First-principles data

| crystal | space group | method | result |
|---|---|---|---|
| Sr₃SeTe₂ | P3̄m1 | PBEsol | directionally averaged long-wavelength refractive index 2.450; birefringence Δn (n_e − n_o) -0.007 |
| Be₂CdHgSe₄ | I4̄ | PBEsol | directionally averaged long-wavelength refractive index 2.824 |
| Cs4BeSb2 | R-3m | PBEsol | directionally averaged long-wavelength refractive index 2.283 |
| CaSbAsO₆ | P312 | PBEsol | directionally averaged long-wavelength refractive index 1.916; birefringence Δn (n_e − n_o) -0.207 |
| BaCdOTe | P6₃mc | PBEsol | directionally averaged long-wavelength refractive index 2.501 |
| Mg₃HgS₄ | P4̄3m | PBEsol | directionally averaged long-wavelength refractive index 2.266; birefringence Δn (n_e − n_o) 0.000 |
| Al8P7As | R3m | PBEsol | directionally averaged long-wavelength refractive index 2.906; birefringence Δn (n_e − n_o) -0.001 |
| InAlO3 | R3m | PBEsol | directionally averaged long-wavelength refractive index 2.003; birefringence Δn (n_e − n_o) -0.066 |